DFT results

compound  method  remark  result
amorphous Zn0.49In0.35Ga0.16Ox  r²SCAN+rVV10  a learned potential made the glass; this method failed its lab check; its conductivities tend to be low  Allen-Feldman thermal conductivity (600 K) 0.889 W/(m K)
amorphous In0.87Ge0.13O1.57  r²SCAN+rVV10  a learned potential made the glass; this method failed its lab check; its conductivities tend to be low  Allen-Feldman thermal conductivity (600 K) 0.847 W/(m K)
amorphous Ti84Si9Nb7 oxide  r²SCAN+rVV10  a learned potential made the glass; this method failed its lab check; its conductivities tend to be low  Allen-Feldman thermal conductivity (100 K) 0.510 W/(m K); Allen-Feldman thermal conductivity (150 K) 0.753 W/(m K); Allen-Feldman thermal conductivity (200 K) 0.932 W/(m K); Allen-Feldman thermal conductivity (250 K) 1.06 W/(m K); Allen-Feldman thermal conductivity (400 K) 1.28 W/(m K); Allen-Feldman thermal conductivity (500 K) 1.34 W/(m K)
amorphous C-Si (6 at.% Si, balance C, ρ = 2.103 g/cm³)  r²SCAN+rVV10  a learned potential made the glass; this method failed its lab check; its conductivities tend to be low  Allen-Feldman thermal conductivity (600 K) 2.12 W/(m K)
amorphous silicon-boron-nitrogen-hydrogen (15 at.% Si, 22 at.% B, 31 at.% N and 32 at.% H, ρ = 1.967 g/cm³)  r²SCAN+rVV10  a learned potential made the glass; this method failed its lab check; its conductivities tend to be low  Allen-Feldman thermal conductivity (600 K) 1.00 W/(m K)
amorphous In0.52Si0.28W0.2O1.94  r²SCAN+rVV10  a learned potential made the glass; this method failed its lab check; its conductivities tend to be low  Allen-Feldman thermal conductivity (100 K) 0.344 W/(m K); Allen-Feldman thermal conductivity (150 K) 0.438 W/(m K); Allen-Feldman thermal conductivity (200 K) 0.500 W/(m K); Allen-Feldman thermal conductivity (250 K) 0.542 W/(m K); Allen-Feldman thermal conductivity (400 K) 0.613 W/(m K); Allen-Feldman thermal conductivity (500 K) 0.637 W/(m K)
amorphous Hf46Zr34Mg12Sr8 oxynitride with 6% N  r²SCAN+rVV10  a learned potential made the glass; this method failed its lab check; its conductivities tend to be low  Allen-Feldman thermal conductivity (600 K) 0.998 W/(m K)
amorphous silicon aluminum oxynitride (Al/(Si+Al) = 0.34, N/(N+O) = 0.11)  r²SCAN+rVV10  a learned potential made the glass; this method failed its lab check; its conductivities tend to be low  Allen-Feldman thermal conductivity (600 K) 1.21 W/(m K)
amorphous Y0.86La0.08Al0.06Ox  r²SCAN+rVV10  a learned potential made the glass; this method failed its lab check; its conductivities tend to be low  Allen-Feldman thermal conductivity (600 K) 1.00 W/(m K)
amorphous La0.5Nb0.37Ba0.13O1.81  r²SCAN+rVV10  a learned potential made the glass; this method failed its lab check; its conductivities tend to be low  Allen-Feldman thermal conductivity (600 K) 0.736 W/(m K)
amorphous Ge42Se58  r²SCAN+rVV10  a learned potential made the glass; this method failed its lab check; its conductivities tend to be low  Allen-Feldman thermal conductivity (600 K) 0.178 W/(m K)
amorphous silicon-hydrogen (77 at.% Si and 23 at.% H, ρ = 2.113 g/cm³)  r²SCAN+rVV10  a learned potential made the glass; this method failed its lab check; its conductivities tend to be low  Allen-Feldman thermal conductivity (100 K) 0.358 W/(m K); Allen-Feldman thermal conductivity (150 K) 0.460 W/(m K); Allen-Feldman thermal conductivity (200 K) 0.520 W/(m K); Allen-Feldman thermal conductivity (250 K) 0.557 W/(m K); Allen-Feldman thermal conductivity (400 K) 0.606 W/(m K); Allen-Feldman thermal conductivity (500 K) 0.620 W/(m K)